Calculated properties

As measured, In2S (phase not stated) has a density of 5.9 g/cm³.
Task: estimate the GGA-PBEsol result for diindium sulfide (In2S) (P-3m1, trigonal).
Answer: theoretical density 5.30 g/cc, ΔE vs. competing phases 74 meV per atom and electronic density of states at the Fermi level N(EF) 0.10 per eV per atom

Measurements on BiSb (R-3m) find a density of 8.392 g/cm³ (284.15 K, specific gravity of Bi-Sb alloy).
Q: What does r2SCAN+rVV10 give for BiSb (R-3m)?
A: The theoretical density is 8.27 g/cc, the ΔE vs. competing phases is 28 meV per atom, the cohesion energy is 2.66 eV per atom and the electronic density of states at the Fermi level N(EF) is 0.08 per eV per atom.

Q: What does r²SCAN give for LiTi4C3ON (R3m, rhombohedral)?
A: The theoretical density is 4.43 g/cc, the ΔE vs. competing phases is 120 meV per atom, the cohesion energy is 6.49 eV per atom and the electronic density of states at the Fermi level N(EF) is 0.18 per eV per atom.

Q: What does r²SCAN give for Sc4MgPdAu9 (I4, tetragonal)?
A: The theoretical density is 12.78 g/cc, the ΔE vs. competing phases is 24 meV per atom, the cohesion energy is 4.31 eV per atom and the electronic density of states at the Fermi level N(EF) is 0.41 per eV per atom.

Q: What does r²SCAN give for C15 YCo2?
A: The theoretical density is 7.44 g/cc, the ΔE vs. competing phases is 51 meV per atom, the cohesion energy is 4.61 eV per atom and the electronic density of states at the Fermi level N(EF) is 1.05 per eV per atom.

Q: What does r²SCAN give for Lu3Al2B3O12 (Ia-3d, cubic)?
A: The theoretical density is 7.42 g/cc, the ΔE vs. competing phases is 101 meV per atom and the cohesion energy is 6.87 eV per atom.

Q: What does r2SCAN+rVV10 give for Mg4Pd4GeSb3 (P-43m, cubic)?
A: The theoretical density is 6.65 g/cc, the ΔE vs. competing phases is 34 meV per atom, the cohesion energy is 3.71 eV per atom and the electronic density of states at the Fermi level N(EF) is 0.34 per eV per atom.

Q: What does r²SCAN give for Li3Lu4Mg3Ni4Bi7 (R3, rhombohedral)?
A: The theoretical density is 8.46 g/cc and the cohesion energy is 3.34 eV per atom.

Experimentally, InN (P63mc) has a density of 6.81 g/cm³ (298 K) and a cohesive energy of 3.86 eV per atom (heats of formation).
Q: What does r²SCAN give for indium(III) nitride (InN) (Pbam, orthorhombic)?
A: The theoretical density is 6.73 g/cc, the ΔE vs. competing phases is 30 meV per atom and the cohesion energy is 3.66 eV per atom.

Q: What does r²SCAN give for ordered LaZr0.5Ti0.5O2N (P21, monoclinic)?
A: The theoretical density is 6.38 g/cc, the ΔE vs. competing phases is 7 meV per atom and the cohesion energy is 6.95 eV per atom.

Q: What does r2SCAN+U give for ZnMnTi2O6 (R3, rhombohedral)?
A: The theoretical density is 4.92 g/cc and the ΔE vs. competing phases is 41 meV per atom.

Q: What does r²SCAN give for PbBi6O12 (P-1, triclinic)?
A: The theoretical density is 9.04 g/cc, the ΔE vs. competing phases is 72 meV per atom and the cohesion energy is 3.78 eV per atom.

Task: estimate the r²SCAN result for Hf15SiO32 (I-42m, tetragonal).
Answer: theoretical density 10.01 g/cc, ΔE vs. competing phases 60 meV per atom and cohesion energy 7.68 eV per atom

Q: What does r2SCAN+rVV10 give for ordered In0.25Ga0.75Se (P63mc, hexagonal)?
A: The theoretical density is 5.17 g/cc, the ΔE vs. competing phases is 19 meV per atom and the cohesion energy is 3.47 eV per atom.

Task: estimate the r²SCAN result for K3Na3Sc2In4O12 (C2/m).
Answer: theoretical density 4.88 g/cc and ΔE vs. competing phases 21 meV per atom

Q: What does r²SCAN give for Pd3CuH4 (Pbam)?
A: The theoretical density is 9.26 g/cc, the ΔE vs. competing phases is 74 meV per atom, the cohesion energy is 3.21 eV per atom and the electronic density of states at the Fermi level N(EF) is 0.18 per eV per atom.